First-principles data

Q: What does ωB97M-V//r²SCAN+rVV10 with a CCSD(T) cluster correction give for the etch step (*O)2SiF2 + HF(g) → (*O)SiF3 + *OH (HF breaking the Si-O back bond) on α-quartz SiO2(0001) with 9.7 geminal silanols per nm² (1.44 nm² cell) (remark: r2SCAN+rVV10 missed its lab check on barriers; a higher saddle may lie on the way)?
A: The energy barrier from the adsorbed state is 1.69 eV, the transition-state energy vs. reactants at infinite separation is 1.06 eV and the Eb,rev is 1.13 eV.

Q: What does r²SCAN+rVV10 give for the reaction Cl* → Cl(g) (desorption of a radical) at a surface Si atom on otherwise H-saturated 4H-SiC(112̄0) (neighbouring C capped by H, 1.07 nm² simulation cell) (remark: not checked against measurements)?
A: The desorption energy is 4.85 eV.

Q: What does r2SCAN meta-GGA give for wurtzite AlN with Ca on 25% of the cation sites and Hf on 25% of the cation sites (stress-free, one quasi-random Al24Ca12Hf12N48 cell) (remark: the same calculation in r2SCAN+rVV10 missed its lab check)?
A: The square of the thickness-mode electromechanical coupling factor kt is 22.7 %.

Q: What does PBE0-D3(BJ)//ωB97X-D3(BJ) give for the gas-phase reaction HfCpCl3 + SiH(OSiH3)3 → Hf(Si(OSiH3)3)Cl3 + CpH (second reactant: a molecular model of a hydride; surface modeled: silica) (remark: not checked against measurements; the new group bends back onto the metal, which a surface may not allow)?
A: The enthalpy of reaction at 298 K is 226.9 kJ/mol.

Q: What does r²SCAN on r²SCAN+rVV10 geometries give for a free-standing (001) slab of polar orthorhombic (Pca21) Hf₀.₅Zr₀.₅O₂ with 6 cation layers (polar axis c, Hf and Zr in alternate planes, 1×2 cell, with 2 × (OH⁻ added on the positive face and H⁺ added on the negative face), doped with 1 Ti for Hf per 53 Å² cell, dopants in the outermost cation layer at the polarization's negative face) (remark: the same calculation in r2SCAN+rVV10 missed its lab check)?
A: The E_seg (vs. middle of the film, negative = favorable) is -0.611 eV per Ti.

Q: What does rev-vdW-DF2 give for Zn on Sn's site in free-standing monolayer SnO (remark: a lower bound, as the guest's own compounds aren't counted; not checked against measurements)?
A: The formation energy E_f of the neutral defect in the Sn-rich limit, relative to hcp Zn is 0.42 eV and the formation energy E_f of the neutral defect in the O-rich limit, relative to hcp Zn is -2.20 eV.

Q: What does HSE06 hybrid DFT give for a Re-for-Hf substitution in m-hafnia (energetically preferred configuration in each charge state) (remark: not checked against measurements)?
A: The V_rel (q = 0) is -0.5 Å^3.

Task: estimate the BEEF-vdW on rescaled rev-vdW-DF2 geometries result for a single Si-for-Ir substitution 2.3 Å under the mixed Al–Ir termination of IrAl(110) (remark: the same calculation in rev-vdW-DF2 missed its lab check on pure metals; metastable, as a structure with a displaced host atom lies lower).
Answer: substitution energy of Si for Ir relative to bulk Si and bulk Ir 2.12 eV and segregation energy E_seg with respect to the same type of site at a depth of 4.4 Å (negative if this site is favoured) -0.91 eV

Q: What does harmonic transition-state theory on rev-vdW-DF2 give for the loss of one I atom from adsorbed AlClI₂ to the Al/Sc-terminated Al₃Sc(111) surface, leaving AlClI* and I* (remark: this method missed its lab check on barriers)?
A: The log10 of the forward rate coefficient in s⁻¹ at 200 °C is 11.9, the log10 of the forward rate coefficient in s⁻¹ at 300 °C is 12.0, the log10 of the forward rate coefficient in s⁻¹ at 400 °C is 12.1, the log10 of the backward rate constant in site⁻¹ s⁻¹ at 300 °C and unit coverages is 10.7 and the log₁₀ of the surface reaction probability per collision from the gas phase at 300 °C is 0.0.

Task: estimate the r2SCAN meta-GGA result for an O atom (bonded to 1 In and 3 Zn; 2.84 Å from the defect) at interstitial H (charge -1; as H on metal; nearest metals Zn at 1.7 Å, Zn at 1.8 Å, Zn at 2.2 Å, Zn at 2.7 Å and Zn at 2.9 Å) in amorphous In-Ga-Zn oxide (In:Ga:Zn = 1:1:4) (remark: such values missed their lab check; a learned potential made the glass; usually not the lowest form at this charge).
Answer: NQCC C_Q for ¹⁷O -3.46 MHz and asymmetry parameter η of the electric field gradient tensor 0.52

Task: estimate the ωB97M-V/SMD//B3LYP-D4 result for the second transition state in the aqueous cleavage of the Si-Si bond of Si(OH)3-SiH3 (a cluster model of silicon) by water (2 further explicit waters, in pure water, associative path; at this point: H transfer).
Answer: Wiberg bond index of the Si–Si bond to the leaving group 0.85, net atomic charge of the silicon centre from intrinsic atomic orbitals 1.54 e and IAO charge on the leaving Si 0.24 e

Task: estimate the B2GP-PLYP-D3(BJ)//ωB97X-D3(BJ) result for the gas-phase dissociative electron attachment e⁻ + SiMe3(acac) → SiMe3⁻ + acac (acac: acetylacetonato) (remark: not checked against measurements).
Answer: reaction threshold energy from thermochemistry at 0 K 3.51 eV

Task: estimate the ωB97M-V//ωB97X-D3(BJ) result for the gas-phase ion-pair formation e⁻ + Ni(OH)(acac) → Ni(OH)⁺ + acac⁻ + e⁻ (acac: acetylacetonato) (remark: not checked against measurements).
Answer: reaction threshold energy from thermochemistry at 0 K 9.78 eV

Task: estimate the r²SCAN+rVV10 result for one Sb atom on free-standing monolayer 1T-PtS2 with one S vacancy in the upper face (where it lands from above) (remark: this method missed its lab check).
Answer: height above the mid-plane of the sheet 1.68 Å

Q: What does RPBE ΔSCF on r²SCAN+rVV10 geometries give for a Ta atom (bonded to 5 Cl, and to Ni of the surface) of intact adsorbed TaCl5 on clean (110)-oriented NiAl surface (surface coverage 1.08 nm⁻²) (remark: not checked against measurements; less sure for a transition metal in a compound)?
A: The work-function-corrected Ta 4f7/2 binding energy shift vs. Ta with 5 bonded Cl neighbours in TaCl₅ vapour (Φ of the adsorbate-free surface added) is -4.33 eV.

Q: What does transition-state theory with Eckart tunneling on r²SCAN-D4//ωB97X-D3(BJ) give for the gas-phase oxidative addition RhCl(CO) + NH3 → RhH(NH2)Cl(CO) (remark: the same calculation in ωB97M-V missed its lab check on rates; needs a change of spin, so may be far slower; may be far slower at low pressure)?
A: The log10 of the high-pressure-limit rate constant (cm³ molecule⁻¹ s⁻¹) for the singlet pathway at 100 °C is -12.0, the log10 of the high-pressure-limit rate constant (cm³ molecule⁻¹ s⁻¹) for the singlet pathway at 200 °C is -12.1, the log10 of the high-pressure-limit rate constant (cm³ molecule⁻¹ s⁻¹) for the singlet pathway at 300 °C is -12.2 and the log10 of the high-pressure-limit rate constant (cm³ molecule⁻¹ s⁻¹) for the singlet pathway at 400 °C is -12.2.

Q: What does optB88-vdW//rev-vdW-DF2 give for the reaction MoCl* → Mo* + Cl* on Mo(321) precovered with 7.2 Cl per nm² (in-plane cell area 1.11 nm²) (remark: the same calculation in rev-vdW-DF2 missed its lab check on clean surfaces' barriers; the layer rearranges into a higher form than its reference, and a lower one may exist; an adsorbed state may be short-lived; the barrier may be far too high, as the path may not begin at the reactant's lowest pose; the saddle has no imaginary mode on a rigid slab)?
A: The activation energy from the adsorbed reactant is 0.96 eV.

Task: estimate the one-shot HSE06 on r²SCAN+rVV10 orbitals and geometries result for a free-standing Hf₀.₅Zr₀.₅O₂ slab (parent phase: tetragonal P42/nmc, orientation: (112), cation layers: 12) (indices based on a 3.6 × 3.6 × 5.2 Å unit cell, layered Hf/Zr ordering, bare surfaces) (remark: not checked against measurements).
Answer: bulk energy difference ΔE, parent phase minus monoclinic (P21/c) phase 125.9 meV per cation

Task: estimate the r²SCAN+rVV10 result for initially bare InP(110), after adsorbing 0.7 HBr per nm² (1.47 nm² cell) (remark: from a provisional projection).
Answer: average Br–In ICOHP of added Br bonded to 1 In -5.11 eV and mean ICOBI per Br–In bond, added Br with 1 In neighbors 0.84

Q: What does HSE06 hybrid DFT give for an interstitial Al atom in fluorite cerium dioxide (chemical potentials referenced to the elemental phases) (remark: a lower state may be missing; not checked against measurements)?
A: The midgap formation energy is -3.60 eV, the ground-state defect charge for EF − EV = Eg/2 is 3 e, the E_f(q = +3, EF = E_VBM) is -9.04 eV and the E_f(q = +2, EF = E_VBM) is -6.10 eV.

Task: estimate the PBE0-D3(BJ)//ωB97X-D3(BJ) result for the gas-phase dissociative electron attachment e⁻ + TiCl(OMe)2 → TiCl(OMe) + OCH3⁻ (remark: not checked against measurements).
Answer: reaction threshold energy from thermochemistry at 0 K 3.05 eV

Task: estimate the one-shot HSE06 on r²SCAN+rVV10 orbitals and geometries result for an unsupported (110) slab of rutile GeO₂ (space group P42/mnm) containing 4 cation layers (2 by 1 cell, each surface having taken up 1 H₂O for every 36 Å²) (remark: not checked against measurements; sensitive to the arrangement of H; the k-mesh can miss a band edge).
Answer: VBM depth below the mean vacuum level of the two faces 8.17 eV, depth of the conduction band minimum below the vacuum level, averaged over both faces 4.43 eV and theoretical E_gap (counting any surface states) 3.7 eV

Q: What does RPBE//r²SCAN+rVV10 give for the reaction MoCl5 → MoCl4* + Cl* on bare Co(0001) surface (A = 0.84 nm² per cell) (remark: not checked against measurements; its electronic state is in doubt)?
A: The ΔE_rxn (separated reactants → adsorbed products, surface annealed) is -2.40 eV.

Q: What does ωB97X-D3(BJ) give for gaseous WF5(NEt2) (name: (diethylamido)pentafluorotungsten)?
A: The Hirshfeld charge of the tungsten atom is 0.89 e, the lowest Hirshfeld (stockholder) charge at any one fluorine centre is -0.23 e, the most positive stockholder (Hirshfeld) charge of any F atom is -0.18 e and the net Hirshfeld charge on the diethylamide ligand is 0.10 e.